Task: estimate the r²SCAN result for Pt3AgO (P-3, trigonal).
Answer: mass per unit volume 15.68 g/cm3, energy above the lowest-energy combination of other phases 128 meV per atom, cohesive energy (E_coh) 4.66 eV/atom and DOS(EF) 0.91 per eV per atom

Q: What does r²SCAN give for Co2Hf2NbN5 (P1)?
A: The mass per unit volume is 9.75 g/cm3, the energy above the lowest-energy combination of other phases is 71 meV per atom and the cohesive energy (E_coh) is 6.35 eV/atom.

Task: estimate the r²SCAN result for Pd4SnH2 (C2, monoclinic).
Answer: mass per unit volume 10.55 g/cm3, energy above the lowest-energy combination of other phases 23 meV per atom, cohesive energy (E_coh) 3.77 eV/atom and DOS(EF) 0.17 per eV per atom

Task: estimate the r²SCAN result for HfAl3Si (Cmcm, orthorhombic).
Answer: mass per unit volume 5.75 g/cm3, energy above the lowest-energy combination of other phases 104 meV per atom, cohesive energy (E_coh) 4.61 eV/atom and DOS(EF) 0.46 per eV per atom

Q: What does r2SCAN+U give for Ti2O3 (C2/c)?
A: The mass per unit volume is 4.39 g/cm3 and the energy above the lowest-energy combination of other phases is -39 meV per atom.
Experiment gives Ti2O3 (trigonal, R-3c) a density of 4.6 g/cm³.

Q: What does r²SCAN give for MgBeH4 (Pnma, orthorhombic)?
A: The mass per unit volume is 1.14 g/cm3, the energy above the lowest-energy combination of other phases is 13 meV per atom and the cohesive energy (E_coh) is 2.64 eV/atom.

Q: What does r²SCAN give for Ni9Ge (P4/mmm)?
A: The mass per unit volume is 9.30 g/cm3, the energy above the lowest-energy combination of other phases is 6 meV per atom, the cohesive energy (E_coh) is 4.67 eV/atom and the DOS(EF) is 0.95 per eV per atom.

Task: estimate the r²SCAN result for Li3Hf2Cu3 (P4/mmm, tetragonal).
Answer: mass per unit volume 7.06 g/cm3, energy above the lowest-energy combination of other phases 98 meV per atom, cohesive energy (E_coh) 3.66 eV/atom and DOS(EF) 0.58 per eV per atom

Q: What does r²SCAN give for Nd2PdPb (Pnma, orthorhombic)?
A: The mass per unit volume is 8.83 g/cm3, the energy above the lowest-energy combination of other phases is 63 meV per atom and the DOS(EF) is 0.40 per eV per atom.

Q: What does r2SCAN+rVV10 give for Cu3Pd(P2O7)2 (P1, triclinic)?
A: The mass per unit volume is 4.30 g/cm3, the energy above the lowest-energy combination of other phases is 21 meV per atom and the cohesive energy (E_coh) is 5.01 eV/atom.

Task: estimate the r²SCAN result for BaHf2O5 (Fddd).
Answer: mass per unit volume 8.27 g/cm3 and cohesive energy (E_coh) 7.25 eV/atom

Task: estimate the r²SCAN result for NdRuSi2 (P21/m, monoclinic).
Answer: mass per unit volume 6.77 g/cm3, energy above the lowest-energy combination of other phases -32 meV per atom and DOS(EF) 0.39 per eV per atom

Task: estimate the r2SCAN+rVV10 result for NiSn2Te3 (Cm).
Answer: mass per unit volume 6.67 g/cm3, energy above the lowest-energy combination of other phases 33 meV per atom, cohesive energy (E_coh) 3.47 eV/atom and DOS(EF) 0.32 per eV per atom

Q: What does r2SCAN+U give for BaYNiO4 (P4/nmm, tetragonal)?
A: The mass per unit volume is 6.08 g/cm3, the energy above the lowest-energy combination of other phases is 88 meV per atom and the DOS(EF) is 0.40 per eV per atom.

Task: estimate the r²SCAN result for InSi6 (P-3m1, trigonal).
Answer: mass per unit volume 3.16 g/cm3, energy above the lowest-energy combination of other phases 7 meV per atom, cohesive energy (E_coh) 4.34 eV/atom and DOS(EF) 0.06 per eV per atom

Task: estimate the r²SCAN result for LiGdHfO4 (P4/nmm, tetragonal).
Answer: mass per unit volume 7.22 g/cm3, energy above the lowest-energy combination of other phases 55 meV per atom and cohesive energy (E_coh) 6.73 eV/atom

Q: What does r2SCAN+rVV10 give for CdInBiTe (P2/m)?
A: The mass per unit volume is 6.68 g/cm3, the cohesive energy (E_coh) is 2.45 eV/atom and the DOS(EF) is 0.003 per eV per atom.

Q: What does r2SCAN+rVV10 give for AlCO4 (Pm, monoclinic)?
A: The mass per unit volume is 1.80 g/cm3, the energy above the lowest-energy combination of other phases is 81 meV per atom and the cohesive energy (E_coh) is 5.83 eV/atom.

Q: What does r2SCAN+rVV10 give for TaWS4 (Pmma, orthorhombic) (without spin polarization)?
A: The mass per unit volume is 7.24 g/cm3, the cohesive energy (E_coh) is 5.89 eV/atom and the DOS(EF) is 0.349 per eV per atom.

Task: estimate the r²SCAN result for Pd8AuAl2 (C2/m, monoclinic).
Answer: mass per unit volume 11.18 g/cm3, energy above the lowest-energy combination of other phases 0 meV per atom, cohesive energy (E_coh) 4.45 eV/atom and DOS(EF) 0.42 per eV per atom

Task: estimate the r²SCAN result for PtSiO4 (R-3m).
Answer: mass per unit volume 6.99 g/cm3, energy above the lowest-energy combination of other phases 397 meV per atom and cohesive energy (E_coh) 5.04 eV/atom

Q: What does r²SCAN give for CaFeNiP2 (I-4m2, tetragonal)?
A: The mass per unit volume is 4.85 g/cm3, the energy above the lowest-energy combination of other phases is 3 meV per atom, the cohesive energy (E_coh) is 4.47 eV/atom and the DOS(EF) is 0.36 per eV per atom.

Q: What does r2SCAN+rVV10 give for LuMgTiH7 (P21/c)?
A: The mass per unit volume is 5.16 g/cm3, the energy above the lowest-energy combination of other phases is 52 meV per atom, the cohesive energy (E_coh) is 3.25 eV/atom and the DOS(EF) is 0.10 per eV per atom.

Q: What does r2SCAN+U give for YPtCrO5 (Pna21, orthorhombic)?
A: The mass per unit volume is 7.84 g/cm3 and the energy above the lowest-energy combination of other phases is 61 meV per atom.